Compound & Symmetry & Theory & Lowest zone-centre optic mode frequency (negative when imaginary) [cm^-1] & Average high-frequency dielectric constant & Mean long-wavelength refractive index & Optical birefringence (extraordinary minus ordinary) \\
\hline
yttrium gallium aluminum nitride YGa4AlN6 & P3m1 & r2SCAN & 34.39 & 5.681 & 2.384 & -0.071 \\